Crystal; Symmetry; Method; Remark; Result
monoclinic Ca2MgTeO6; C2/m, monoclinic; SevenNet-0+D3(BJ) (machine-learned potential); -; "G_Hill 62.66 GPa; Hill-averaged Young's modulus 162.0 GPa; highest Γ-point phonon frequency of the simulation cell 755.5 1/cm; Poisson's ratio (Hill) 0.293; polycrystalline longitudinal sound velocity 6.814 km s⁻¹; isotropic aggregate VS 3.688 km s⁻¹"
orthorhombic BaSr2O3; Immm, orthorhombic; rigid-ion Morse (force field); -; "G_Hill 21.86 GPa; Hill-averaged Young's modulus 57.97 GPa; Poisson's ratio (Hill) 0.326; polycrystalline longitudinal sound velocity 4.049 km s⁻¹; isotropic aggregate VS 2.058 km s⁻¹; Debye temperature ΘD from the average sound velocity 255.9 K"
rhombohedral ZnCN2; R-3m, rhombohedral; vdW-DF-cx; -; "G_Hill 27.47 GPa; Hill-averaged Young's modulus 76.84 GPa; elastic stiffness constant C11 168.8 GPa; elastic stiffness constant C12 68.94 GPa; elastic stiffness constant C13 87.09 GPa"
Fr2NaAlF6; Fm-3m; PBEsol; -; "G_Hill 13.75 GPa; Hill-averaged Young's modulus 37.12 GPa; elastic stiffness constant C11 48.31 GPa; elastic stiffness constant C12 37.53 GPa; elastic stiffness constant C44 25.25 GPa"
tetragonal FePt2In; P4/mmm, tetragonal; PET-OMat-S (machine-learned potential); not the ground state; "G_Hill 36.58 GPa; Hill-averaged Young's modulus 102.1 GPa; elastic stiffness constant C11 191.8 GPa; elastic stiffness constant C12 146.2 GPa; elastic stiffness constant C13 150.8 GPa; elastic stiffness constant C33 198.1 GPa"
rhombohedral BaSr2Ga3Sn3H3; R3, rhombohedral; MACE-MPA-0 (machine-learned potential); -; "G_Hill 25.86 GPa; Hill-averaged Young's modulus 63.24 GPa; elastic stiffness constant C11 90.96 GPa; elastic stiffness constant C12 26.23 GPa; elastic stiffness constant C13 21.15 GPa; elastic stiffness constant C33 44.71 GPa"
tetragonal Zn2SnTe4; P-42m, tetragonal; PET-MAD-S 1.6 (machine-learned potential); -; "G_Hill 20.31 GPa; Hill-averaged Young's modulus 50.57 GPa; elastic stiffness constant C11 49.57 GPa; elastic stiffness constant C12 21.32 GPa; elastic stiffness constant C13 26.15 GPa; elastic stiffness constant C33 51.45 GPa"
cubic B4As3P; P-43m, cubic; PET-OMat-S (machine-learned potential); -; "G_Hill 126.2 GPa; Hill-averaged Young's modulus 288.0 GPa; highest Γ-point phonon frequency of the simulation cell 742.4 1/cm; E_mix (ref. BP and BAs, both F-43m) 12.98 meV atom⁻¹; Poisson's ratio (Hill) 0.141; Vickers hardness (empirical model) 19.06 GPa"
triclinic Cu2HgBrCl2I; P1, triclinic; GFN1-xTB (tight binding); -; "G_Hill 8.34 GPa; Hill-averaged Young's modulus 21.68 GPa; highest Γ-point phonon frequency of the simulation cell 243.6 1/cm; E_mix (ref. Cu2HgBr3I and Cu2HgCl3I, both P1) 0.153 meV atom⁻¹; Poisson's ratio (Hill) 0.300; polycrystalline longitudinal sound velocity 2.397 km s⁻¹"
trigonal Mg2BeP2; P3m1, trigonal; PET-OMAD-S (machine-learned potential); -; "G_Hill 28.11 GPa; Hill-averaged Young's modulus 73.01 GPa; elastic stiffness constant C11 110.3 GPa; elastic stiffness constant C12 18.24 GPa; elastic stiffness constant C13 47.53 GPa; elastic stiffness constant C33 98.78 GPa"
Mg4Mn4Si3Ge; I4mm; SevenNet-0 (machine-learned potential); not the ground state; "G_Hill 18.94 GPa; Hill-averaged Young's modulus 52.36 GPa; highest Γ-point phonon frequency of the simulation cell 334.9 1/cm; E_mix (ref. MgMnSi and MgMnGe, both P4/nmm) 0.438 meV atom⁻¹; Poisson's ratio (Hill) 0.382; polycrystalline longitudinal sound velocity 4.838 km s⁻¹"
tetragonal Cu2InO4; I4_1/a, tetragonal; PBEsol; doubtful; "G_Hill 56.20 GPa; Hill-averaged Young's modulus 151.9 GPa; elastic stiffness constant C11 253.2 GPa; elastic stiffness constant C12 128.3 GPa; elastic stiffness constant C13 115.6 GPa; elastic stiffness constant C33 314.1 GPa"
monoclinic RbMgAuSe2; P2/c, monoclinic; SevenNet-l3i5 (machine-learned potential); -; "G_Hill 6.21 GPa; Hill-averaged Young's modulus 16.58 GPa; Poisson's ratio (Hill) 0.336; polycrystalline longitudinal sound velocity 2.210 km s⁻¹; isotropic aggregate VS 1.099 km s⁻¹; Debye temperature ΘD from the average sound velocity 118.1 K"
monoclinic CaLaZnTaO6; Cm, monoclinic; PBEsol; -; "G_Hill 55.05 GPa; Hill-averaged Young's modulus 147.6 GPa; Poisson's ratio (Hill) 0.341; polycrystalline longitudinal sound velocity 5.691 km s⁻¹; isotropic aggregate VS 2.798 km s⁻¹"
rhombohedral ScInCO; R-3m, rhombohedral; PBEsol; -; "G_Hill 71.55 GPa; Hill-averaged Young's modulus 184.9 GPa; elastic stiffness constant C11 280.3 GPa; elastic stiffness constant C12 81.38 GPa; elastic stiffness constant C13 91.65 GPa; elastic stiffness constant C33 247.2 GPa"
PtAg5; P-62m; PET-MAD-S 1.6 (machine-learned potential); -; "G_Hill 33.53 GPa; Hill-averaged Young's modulus 91.07 GPa; elastic stiffness constant C11 152.8 GPa; elastic stiffness constant C12 88.16 GPa; elastic stiffness constant C13 75.52 GPa; elastic stiffness constant C33 177.3 GPa"
monoclinic Mo3S2SeTe3; Cm, monoclinic; PET-OMAD-S+D3(BJ) (machine-learned potential); -; "G_Hill 40.64 GPa; Hill-averaged Young's modulus 102.8 GPa; Poisson's ratio (Hill) 0.265"
hexagonal CaAgGe; P6_3/mmc, hexagonal; PBEsol; -; "G_Hill 35.48 GPa; Hill-averaged Young's modulus 88.12 GPa; elastic stiffness constant C11 148.6 GPa; elastic stiffness constant C12 46.79 GPa; elastic stiffness constant C13 39.58 GPa; elastic stiffness constant C33 48.62 GPa"
rhombohedral NaLa2TaS6; R3, rhombohedral; MACE-MPA-0+D3(BJ) (machine-learned potential); -; "G_Hill 13.66 GPa; Hill-averaged Young's modulus 36.96 GPa; elastic stiffness constant C11 72.10 GPa; elastic stiffness constant C12 47.23 GPa; elastic stiffness constant C13 29.47 GPa; elastic stiffness constant C33 44.00 GPa"
tetragonal Ti4WNi3; P4/mmm, tetragonal; SevenNet-l3i5 (machine-learned potential); doubtful: it relaxed to a cell whose proportions differ from the given one's by over 8%; "G_Hill 25.86 GPa; Hill-averaged Young's modulus 73.81 GPa; elastic stiffness constant C11 192.5 GPa; elastic stiffness constant C12 148.3 GPa; elastic stiffness constant C13 162.9 GPa; elastic stiffness constant C33 192.6 GPa"
KTlZn2F6; Fm-3m; optB88-vdW; -; "G_Hill 36.33 GPa; Hill-averaged Young's modulus 94.27 GPa; highest Γ-point phonon frequency of the simulation cell 478.6 1/cm; E_mix (ref. KZnF3 and TlZnF3, both Pm-3m) 1.468 meV atom⁻¹; Poisson's ratio (Hill) 0.297; polycrystalline longitudinal sound velocity 4.684 km s⁻¹"
Lu2S2Te; Immm; PET-OMAD-S (machine-learned potential); -; "G_Hill 20.93 GPa; Hill-averaged Young's modulus 54.06 GPa; Poisson's ratio (Hill) 0.291; polycrystalline longitudinal sound velocity 3.304 km s⁻¹; isotropic aggregate VS 1.792 km s⁻¹; Debye temperature ΘD from the average sound velocity 197.0 K"
cubic CaSiF6; Fm-3m, cubic; LDA; -; "G_Hill 30.88 GPa; Hill-averaged Young's modulus 82.08 GPa; elastic stiffness constant C11 209.9 GPa; elastic stiffness constant C12 14.97 GPa; elastic stiffness constant C44 10.57 GPa"
triclinic Na2AlGaS3Te; P1, triclinic; MACE-MPA-0 (machine-learned potential); -; "G_Hill 11.66 GPa; Hill-averaged Young's modulus 30.96 GPa; highest Γ-point phonon frequency of the simulation cell 407.4 1/cm; Poisson's ratio (Hill) 0.328; polycrystalline longitudinal sound velocity 3.916 km s⁻¹; isotropic aggregate VS 1.982 km s⁻¹"